Simulation summary

At the r²SCAN level, Ba2CrRuO6 (P63mc) shows a calculated density of 6.54 g/cm³, a formation energy with respect to competing phases of -38 meV per atom and a cohesion energy of 5.51 eV per atom.
According to r2SCAN+rVV10, orthorhombic technetium tribromide (TcBr$_3$) (#59) has a calculated density of 5.15 g/cm³.
At the r²SCAN level, orthorhombic H4 Mg1 Ni1 (#63) shows a calculated density of 3.32 g/cm³, a cohesion energy of 2.76 eV per atom and a DOS(E$_F$) of 0.149 per eV per atom.
At the GGA-PBE level, cubic In1 Ti3 (#221) shows a calculated density of 5.93 g/cm³, a formation energy with respect to competing phases of 10 meV per atom, a cohesion energy of 4.66 eV per atom and a DOS(E$_F$) of 1.01 per eV per atom.